First-principles data

compound & system & functional & remark & result \\
\hline
Pt at the Cu(111)/TaN(0001) coincidence interface with Ta-terminated WC-type TaN & one solute atom per 0.66 nm², matched at 4:3 surface cells, rotated by 30°, TaN strained by -0.6% and -0.6% & r²SCAN & not checked against measurements; an idealized interface, with no sites tried inside the TaN; the host has moments that may be an artifact; the conductor would break within itself first & free-surface segregation energy of a solute from a substitutional site in bulk Cu to the Cu fracture surface (negative if bound) -0.17 eV \\
Pb at the Cu/β-Si3N4 coincidence phase boundary, (111) plane of Cu against (0001) plane of β-Si3N4 & one solute atom per 0.50 nm², matched at 9:1 surface cells, rotated by 0°, Si3N4 strained by -0.3% and -0.3% & r²SCAN & not checked against measurements; an idealized interface, with no sites tried inside the Si3N4; the conductor would break within itself first; the fracture surfaces are metastable; includes a transfer of charge that parted faces wouldn't have & free-surface segregation energy of a solute from a substitutional site in bulk Cu to the Si3N4 fracture surface (negative if bound) -2.49 eV \\
Pd at the Σ13 (431) symmetric tilt grain boundary about [-111] in fcc Cu & one solute atom per 0.98 nm² & r²SCAN & not checked against measurements & FS segregation energy with the solute in its most stable site on either fracture surface, substitutional site in bulk Cu as zero (negative = bound) -0.14 eV \\